HfPt3S6Se2 (P3m1, no. 156) by DSH → theoretical band gap Eg 0.81 eV